Calculations on an N vacancy with added 2 F near the interface of Al2O3 on Al0.25Ga0.75N(0001) (1.5 Å into the Al0.25Ga0.75N from interface 1, the Ga face, (0001), of Al0.25Ga0.75N against Al2O3) with TASK (remark: one site in one model; a metastable level in HSE06; includes a wider rearrangement of the stack; the same calculation in HSE06 missed its lab check) yield an ε(+1/0) − E_VBM, Al₀.₂₅Ga₀.₇₅N of 3.09 eV and an ε(0/-1) − E_VBM, Al₀.₂₅Ga₀.₇₅N of 2.26 eV.